Simulation summary

## amorphous Si52N56H16 (a model of Si-rich SiN:H at 13 at.% H concentration), reaction Si-N + H2 → Si-H + H-N of one molecule with one Si-N bond, at one 1.79 Å bond picked for a low product, with the attacked Si bonded to 3 N and 1 Si, and the leaving N to 3 Si at angles of 111° and 128° to the bond
r2SCAN+rVV10 results
remark: not checked against measurements; the glass is a bond-switching model
energy of the molecule beside the bond before it reacts (relative to the free gas and the empty glass): 0.16 eV